Computed values

2D Al₂O₃ monolayer of the α-In₂Se₃ structure type, second-lowest form kept from a search in a 3×1 cell, on the polar form's lattice, space group P1; r²SCAN+rVV10 (remark: not checked against measurements; only roughly relaxed, and may have returned to the polar or another known form); energy relative to the polar form -25.00 meV per 5-atom cell; magnitude of the electrostatic potential step across it 0.04 V; thickness between its outer atomic planes 4.18 Å
2D Ga₂O₃ monolayer of the α-In₂Se₃ structure type, in a form that is polar, but stacked as AbBaC, on the polar form's lattice; r²SCAN+rVV10 (remark: not checked against measurements); energy relative to the polar form 2.28 meV per 5-atom cell
α-In₂Se₃-type monolayer of AlInSe₃ (Se-Al-Se-In-Se from the bottom), the polar form is the one with its fourfold metal below, in a form with the polarity reversed, on its own relaxed lattice; GGA-PBEsol (remark: not checked against measurements); energy relative to the polar form -4.76 meV per 5-atom cell
one-layer AlGaS₂Se sheet isostructural with α-In₂Se₃, atomic layers S-Al-Se-Ga-S counted from the bottom, the polar form is the one with its fourfold metal below, in a form with sixfold metals and the middle anion off-centre, on the polar form's lattice; GGA-PBEsol (remark: not checked against measurements); energy relative to the polar form -188.31 meV per 5-atom cell
single-layer α-In₂Se₃-structured In₂SeTe₂ with atomic planes Se/In/Te/In/Te from the bottom up, the polar form is the one with its fourfold metal below, in a form with the polarity reversed, on its own relaxed lattice; DFT-LDA (remark: not checked against measurements; rough, as the gap is nearly or fully closed; the gap closes away from the polar form, so it's sensitive to the k-mesh); energy relative to the polar form 18.65 meV per 5-atom cell
an α-In2Se3-type monolayer of In2S2Se (S-In-S-In-Se from the bottom), the polar form is the one with its fourfold metal below, lowest form kept from a search in a 3×1 cell, on the polar form's lattice, space group P1; r²SCAN+rVV10 (remark: not checked against measurements; only roughly relaxed, and may have returned to the polar or another known form); energy relative to the polar form -9.00 meV per 5-atom cell; magnitude of the electrostatic potential step across it 0.02 V; thickness between its outer atomic planes 6.25 Å
2D Al₂Te₃ monolayer of the α-In₂Se₃ structure type, in a form with sixfold metals and the middle anion off-centre, on the polar form's lattice; r²SCAN+rVV10 (remark: not checked against measurements); energy relative to the polar form 141.88 meV per 5-atom cell
one-layer AlGaSeTe₂ sheet isostructural with α-In₂Se₃, atomic layers Te-Al-Se-Ga-Te counted from the bottom, the polar form is the one with its fourfold metal below, in a form with sixfold metals and the middle anion centred (AbCaB), on the polar form's lattice; DFT-LDA (remark: not checked against measurements; the gap closes away from the polar form, so it's sensitive to the k-mesh; the polar form is unstable); energy relative to the polar form 258.61 meV per 5-atom cell
an α-In2Se3-type monolayer of In2Se2Te (Se-In-Se-In-Te from the bottom), the polar form is the one with its fourfold metal below, in a form that is polar, but stacked as AbBaC, on the polar form's lattice; r²SCAN+rVV10 (remark: not checked against measurements; rough, as the gap is nearly or fully closed); energy relative to the polar form 8.15 meV per 5-atom cell
α-In₂Se₃-type monolayer Al₂Se₂Te (Se-Al-Te-Al-Se, bottom to top), in a form with sixfold metals and the middle anion centred (AbCaB), on the polar form's lattice; r²SCAN (remark: not checked against measurements); energy relative to the polar form 134.73 meV per 5-atom cell
monolayer α-In₂Se₃, lowest form kept from a search in a 1×2 cell, on the polar form's lattice, space group Pc; r²SCAN+rVV10 (remark: not checked against measurements; only roughly relaxed, and may have returned to the polar or another known form); energy relative to the polar form 4.00 meV per 5-atom cell; magnitude of the electrostatic potential step across it 0.08 V; thickness between its outer atomic planes 6.39 Å
2D Ga₂Se₃ monolayer of the α-In₂Se₃ structure type, at -1% biaxial strain, in a form with both metals fourfold, on the polar form's lattice; r²SCAN+rVV10 (remark: not checked against measurements); energy relative to the polar form 53.34 meV per 5-atom cell